According to r²SCAN, an O atom (bonded to 3 Ga; 2.79 Å from the defect) at an O vacancy holding two H (charge +2; as one H on metal and a hydroxyl; the missing O was bonded to 3 Ga; nearest metals Ga at 1.8 Å, Ga at 2.0 Å, Ga at 2.2 Å, Ga at 3.1 Å and Zn at 3.6 Å) in amorphous Ga-Zn oxide (Ga:Zn = 5:1) (remark: such values missed their lab check; a learned potential made the glass) has a ¹⁷O QCC (C_Q) of 4.31 MHz and an asymmetry parameter of the nuclear quadrupole interaction of 0.31. At the HSE06 on r2SCAN geometries level, an O atom (bonded to 1 In and 2 Zn; to 2 In and 1 Zn without the defect; 3.78 Å from the defect) at interstitial H (charge +1; as a hydroxyl; nearest metals Zn at 2.4 Å, Zn at 2.4 Å, Zn at 2.5 Å, In at 2.7 Å and Zn at 2.8 Å) in a-InGaZnO (In:Ga:Zn = 1:1:2) (remark: such values missed their lab check; a learned potential made the glass; includes a lasting rearrangement of the glass) shows a ¹⁷O QCC (C_Q) of 4.56 MHz. At the r2SCAN with semicore states level, an O atom (bonded to 4 In at 2.06 to 2.33 Å) in amorphous In2O3 (defect-free, quenched sample 6) (remark: such values missed their lab check; a learned potential made the glass) shows a ¹⁷O QCC (C_Q) of -2.41 MHz. At the HSE06 on r2SCAN geometries level, an O atom (bonded to 2 In and 1 Ga; 3.38 Å from the defect) at an O vacancy holding two H (charge +2; as one H on metal and a hydroxyl; the missing O was bonded to 2 In and 1 Ga; nearest metals Ga at 1.9 Å, In at 2.3 Å, In at 2.4 Å, In at 3.4 Å and Ga at 3.5 Å) in amorphous indium gallium oxide with an atomic In:Ga ratio of 1:2 (remark: such values missed their lab check; a learned potential made the glass; includes a lasting rearrangement of the glass) shows a ¹⁷O QCC (C_Q) of 6.70 MHz. At the LAK on r2SCAN geometries level, an O atom (bonded to 3 Ga at 1.85 to 1.91 Å) in Ga2O3 with an amorphous structure (melt-quench model no. 8, without defects) (remark: such values missed their lab check; a learned potential made the glass) shows a ¹⁷O QCC (C_Q) of 4.40 MHz. According to LAK on r2SCAN geometries, an O atom (of a hydroxyl; neighbours Ga at 1.89 Å (which has 5 O), Zn at 1.95 Å (4 O); H at 0.985 Å; 0.99 Å from the defect) at interstitial H (charge -1; as a hydroxyl; nearest metals Zn at 2.4 Å, Zn at 2.5 Å, Ga at 2.5 Å, In at 2.8 Å and Ga at 3.0 Å) in amorphous In-Ga-Zn oxide (In:Ga:Zn = 2:1:3) (remark: such values missed their lab check; a learned potential made the glass; metals trap two of the electrons, and in HSE06 such forms are almost never as stable as charge +1; includes a lasting rearrangement of the glass) has a ¹⁷O QCC (C_Q) of 5.72 MHz and an asymmetry parameter of the nuclear quadrupole interaction of 0.89. At the r²SCAN level, an O atom (bonded to 2 Ga and 1 Zn; 2.69 Å from the defect) at an O vacancy holding one H (charge +1; as H on metal; the missing O was bonded to 3 Ga; nearest metals Ga at 1.6 Å, Ga at 2.2 Å, Ga at 2.7 Å, Zn at 3.2 Å and Ga at 3.5 Å) in amorphous Ga-Zn oxide (Ga:Zn = 2:1) (remark: such values missed their lab check; a learned potential made the glass) shows a ¹⁷O QCC (C_Q) of 4.03 MHz and an asymmetry parameter of the nuclear quadrupole interaction of 0.72. According to r2SCAN with semicore states, an O atom (bonded to 3 Ga at 1.82 to 1.93 Å) in amorphous indium gallium oxide with an atomic In:Ga ratio of 1:5 (melt-quench model no. 6, without defects) (remark: such values missed their lab check; a learned potential made the glass) has a ¹⁷O QCC (C_Q) of 6.33 MHz. At the r²SCAN level, an O atom (bonded to 2 In and 2 Ga; to 1 In and 2 Ga without the defect; 3.93 Å from the defect) at interstitial H (charge -1; as a hydroxyl; nearest metals Ga at 2.4 Å, Ga at 2.5 Å, In at 2.6 Å, In at 2.9 Å and Ga at 3.3 Å) in a-InGaZnO (In:Ga:Zn = 3:2:1) (remark: such values missed their lab check; a learned potential made the glass; metals trap two of the electrons, and in HSE06 such forms are almost never as stable as charge +1) shows a ¹⁷O QCC (C_Q) of -1.45 MHz and an asymmetry parameter of the nuclear quadrupole interaction of 0.80. At the r²SCAN level, an O atom (bonded to 3 Ga; 3.45 Å from the defect) at interstitial H (charge +1; as a hydroxyl; nearest metals Ga at 2.5 Å, Ga at 2.5 Å, Ga at 2.8 Å, Ga at 2.8 Å and In at 3.0 Å) in a-InGaZnO (In:Ga:Zn = 1:4:1) (remark: such values missed their lab check; a learned potential made the glass) shows a ¹⁷O QCC (C_Q) of 6.31 MHz and an asymmetry parameter of the nuclear quadrupole interaction of 0.31. According to LAK on r2SCAN geometries, an O atom (bonded to 2 In and 1 Ga at 1.80 to 2.19 Å) in a-InGaZnO (In:Ga:Zn = 5:1:3) (melt-quench model no. 6, without defects) (remark: such values missed their lab check; a learned potential made the glass) has a ¹⁷O QCC (C_Q) of 5.58 MHz. At the HSE06 on r2SCAN geometries level, an O atom (bonded to 1 In and 2 Ga; 3.88 Å from the defect) at an O vacancy with one H 2.6 Å away (charge -1; as H on metal; the missing O was bonded to 3 In; the metals nearest to the vacant site are In at 1.5 Å, In at 2.0 Å, In at 2.3 Å, Ga at 3.1 Å and Zn at 3.2 Å) in a-InGaZnO (In:Ga:Zn = 2:3:1) (remark: such values missed their lab check; a learned potential made the glass; metals trap two of the electrons, and in HSE06 such forms are almost never as stable as charge +1) shows a ¹⁷O QCC (C_Q) of -5.74 MHz. According to r²SCAN, an O atom (bonded to 4 Zn; 2.97 Å from the defect) at an O vacancy (charge 0; the missing O was bonded to 4 Zn; nearest metals Zn at 1.7 Å, Zn at 1.7 Å, Zn at 1.8 Å, Zn at 2.4 Å and Zn at 3.2 Å) in amorphous indium zinc oxide with an atomic In:Zn ratio of 1:5 (remark: such values missed their lab check; a learned potential made the glass) has a ¹⁷O QCC (C_Q) of -1.43 MHz and an asymmetry parameter of the nuclear quadrupole interaction of 0.70. At the r²SCAN level, an O atom (of a hydroxyl; neighbours Ga at 1.94 Å (which has 6 O), In at 2.09 Å (4 O); H at 1.002 Å; 1.0 Å from the defect) at interstitial H (charge -1; as a hydroxyl; nearest metals Ga at 2.3 Å, In at 2.6 Å, In at 2.7 Å, Ga at 2.7 Å and Ga at 2.7 Å) in amorphous indium gallium oxide with an atomic In:Ga ratio of 1:1 (remark: such values missed their lab check; a learned potential made the glass; metals trap two of the electrons, and in HSE06 such forms are almost never as stable as charge +1; includes a lasting rearrangement of the glass) shows a ¹⁷O QCC (C_Q) of 6.82 MHz and an asymmetry parameter of the nuclear quadrupole interaction of 0.16. According to r2SCAN with semicore states, an O atom (bonded to 2 In and 1 Ga at 1.85 to 2.08 Å) in amorphous indium gallium oxide with an atomic In:Ga ratio of 2:1 (melt-quench model no. 3, without defects) (remark: such values missed their lab check; a learned potential made the glass) has a ¹⁷O QCC (C_Q) of 5.31 MHz. According to r2SCAN with semicore states, an O atom (bonded to 2 In and 2 Zn at 1.97 to 2.28 Å) in amorphous indium zinc oxide with an atomic In:Zn ratio of 1:2 (melt-quench model no. 3, without defects) (remark: such values missed their lab check; a learned potential made the glass) has a ¹⁷O QCC (C_Q) of 2.66 MHz. At the r²SCAN level, an O atom (bonded to 1 Ga and 2 Zn; 3.41 Å from the defect) at interstitial H (charge +1; as a hydroxyl; nearest metals Zn at 2.6 Å, In at 2.7 Å, In at 3.0 Å, In at 3.0 Å and In at 3.0 Å) in a-InGaZnO (In:Ga:Zn = 2:1:1) (remark: such values missed their lab check; a learned potential made the glass; includes a lasting rearrangement of the glass) shows a ¹⁷O QCC (C_Q) of 5.24 MHz and an asymmetry parameter of the nuclear quadrupole interaction of 0.39. At the HSE06 on r2SCAN geometries level, an O atom (bonded to 1 In, 1 Ga and 1 Zn; 2.84 Å from the defect) at an O vacancy (charge 0; the missing O was bonded to 2 In, 1 Ga and 1 Zn; nearest metals In at 1.8 Å, Zn at 1.9 Å, In at 2.3 Å, Zn at 3.2 Å and Ga at 3.2 Å) in a-InGaZnO (In:Ga:Zn = 1:3:2) (remark: such values missed their lab check; a learned potential made the glass; includes a lasting rearrangement of the glass) shows a ¹⁷O QCC (C_Q) of 3.96 MHz. At the HSE06 on r2SCAN geometries level, an O atom (bonded to 1 In and 3 Zn; 3.48 Å from the defect) at interstitial H (charge +1; as a hydroxyl; nearest metals Zn at 2.4 Å, In at 2.5 Å, Zn at 2.5 Å, In at 2.6 Å and Zn at 3.0 Å) in amorphous indium zinc oxide with an atomic In:Zn ratio of 1:3 (remark: such values missed their lab check; a learned potential made the glass) shows a ¹⁷O QCC (C_Q) of -1.71 MHz. According to HSE06 on r2SCAN geometries, an O atom (bonded to 1 Ga and 3 Zn; 3.69 Å from the defect) at interstitial H (charge -1; as a hydroxyl; nearest metals Ga at 2.2 Å, Ga at 2.5 Å, Zn at 2.6 Å, Zn at 2.6 Å and Zn at 2.9 Å) in amorphous gallium zinc oxide with an atomic Ga:Zn ratio of 1:5 (remark: such values missed their lab check; a learned potential made the glass; it may ionize in a larger cell; metals trap two of the electrons, and in HSE06 such forms are almost never as stable as charge +1) has a ¹⁷O QCC (C_Q) of 3.62 MHz. At the LAK on r2SCAN geometries level, an O atom (bonded to 2 Ga and 1 Zn; 3.10 Å from the defect) at an O vacancy holding one H (charge +1; as H on metal; the missing O was bonded to 1 Ga and 2 Zn; nearest metals Zn at 1.6 Å, Zn at 1.9 Å, Ga at 2.8 Å, Ga at 3.2 Å and Ga at 3.4 Å) in amorphous Ga-Zn oxide (Ga:Zn = 1:1) (remark: such values missed their lab check; a learned potential made the glass; includes a lasting rearrangement of the glass; the sign means little, as η is near 1) shows a ¹⁷O QCC (C_Q) of -3.76 MHz. According to LAK on r2SCAN geometries, an O atom (bonded to 2 In and 2 Zn; 3.11 Å from the defect) at an O vacancy (charge 0; the missing O was bonded to 2 In and 2 Zn; nearest metals In at 1.8 Å, In at 1.9 Å, Zn at 2.0 Å, Zn at 2.6 Å and Ga at 3.7 Å) in a-InGaZnO (In:Ga:Zn = 5:1:6) (remark: such values missed their lab check; a learned potential made the glass) has a ¹⁷O QCC (C_Q) of 2.04 MHz. At the HSE06 on r2SCAN geometries level, an O atom (bonded to 1 In, 1 Ga and 1 Zn; 3.48 Å from the defect) at an O vacancy with one H 3.7 Å away (charge -1; as H on metal; the missing O was bonded to 1 In and 2 Zn; the metals nearest to the vacant site are In at 1.7 Å, Zn at 1.8 Å, Zn at 1.9 Å, Zn at 2.5 Å and Zn at 3.2 Å) in underdense amorphous InGaZnO4 of density 5.24 g/cm³ (remark: such values missed their lab check; a learned potential made the glass; metals trap two of the electrons, and in HSE06 such forms are almost never as stable as charge +1) shows a ¹⁷O QCC (C_Q) of 5.70 MHz. At the r2SCAN with semicore states level, an O atom (bonded to 2 In and 2 Zn at 2.00 to 2.13 Å) in amorphous In-Zn oxide (In:Zn = 1:1) (defect-free, quenched sample 6) (remark: such values missed their lab check; a learned potential made the glass) shows a ¹⁷O QCC (C_Q) of 3.37 MHz. According to LAK on r2SCAN geometries, an O atom (bonded to 4 In; 3.79 Å from the defect) at interstitial H (charge -1; as H on metal; nearest metals In at 1.8 Å, In at 2.1 Å, In at 2.4 Å, Zn at 3.0 Å and Zn at 3.1 Å) in amorphous In-Zn oxide (In:Zn = 2:1) (remark: such values missed their lab check; a learned potential made the glass; usually not the lowest form at this charge) has a ¹⁷O QCC (C_Q) of 1.78 MHz. According to LAK on r2SCAN geometries, an O atom (bonded to 4 In and 1 Zn; to 3 In and 1 Zn without the defect; 2.88 Å from the defect) at an O vacancy (charge +2; the missing O was bonded to 2 In and 1 Zn; nearest metals Zn at 2.2 Å, In at 2.3 Å, In at 2.4 Å, Zn at 2.7 Å and In at 3.0 Å) in a-InGaZnO (In:Ga:Zn = 3:1:2) (remark: such values missed their lab check; a learned potential made the glass; includes a lasting rearrangement of the glass) has a ¹⁷O QCC (C_Q) of 2.06 MHz. According to LAK on r2SCAN geometries, an O atom (bonded to 3 In and 1 Zn; 3.94 Å from the defect) at interstitial H (charge -1; as H on metal; nearest metals In at 1.9 Å, In at 1.9 Å, In at 3.1 Å, In at 3.3 Å and Zn at 3.4 Å) in amorphous indium zinc oxide with an atomic In:Zn ratio of 5:1 (remark: such values missed their lab check; a learned potential made the glass; usually not the lowest form at this charge) has a ¹⁷O QCC (C_Q) of 1.69 MHz. At the LAK on r2SCAN geometries level, an O atom (bonded to 1 In and 2 Zn; 1.64 Å from the defect) at interstitial H (charge +1; as a hydroxyl; nearest metals Zn at 2.5 Å, In at 2.6 Å, In at 2.7 Å, Zn at 2.9 Å and In at 3.1 Å) in a-InGaZnO (In:Ga:Zn = 2:1:2) (remark: such values missed their lab check; a learned potential made the glass) shows a ¹⁷O QCC (C_Q) of -2.72 MHz. At the r²SCAN level, an O atom (bonded to 3 In and 1 Zn; 3.35 Å from the defect) at an O vacancy (charge +2; the missing O was bonded to 4 In; nearest metals In at 2.0 Å, In at 2.2 Å, In at 2.3 Å, In at 2.3 Å and Ga at 3.4 Å) in amorphous In-Ga-Zn oxide (In:Ga:Zn = 10:1:1) (remark: such values missed their lab check; a learned potential made the glass) shows a ¹⁷O QCC (C_Q) of -1.51 MHz and an asymmetry parameter of the nuclear quadrupole interaction of 0.27. At the HSE06 on r2SCAN geometries level, an O atom (bonded to 2 Ga; 3.14 Å from the defect) at an O vacancy (charge 0; the missing O was bonded to 1 In and 2 Zn; nearest metals Zn at 1.6 Å, In at 1.6 Å, Zn at 1.9 Å, Ga at 3.4 Å and Ga at 3.6 Å) in a-InGaZnO (In:Ga:Zn = 1:2:1) (remark: such values missed their lab check; a learned potential made the glass) shows a ¹⁷O QCC (C_Q) of 4.28 MHz. At the r²SCAN level, an O atom (bonded to 1 In, 2 Ga and 1 Zn; to 1 In, 1 Ga and 1 Zn without the defect; 3.71 Å from the defect) at interstitial H (charge -1; as a hydroxyl; nearest metals Ga at 2.4 Å, In at 2.5 Å, In at 2.6 Å, Ga at 2.9 Å and In at 3.1 Å) in a-InGaZnO (In:Ga:Zn = 3:1:1) (remark: such values missed their lab check; a learned potential made the glass; it may ionize in a larger cell; metals trap two of the electrons, and in HSE06 such forms are almost never as stable as charge +1; includes a lasting rearrangement of the glass) shows a ¹⁷O QCC (C_Q) of 2.76 MHz and an asymmetry parameter of the nuclear quadrupole interaction of 0.36.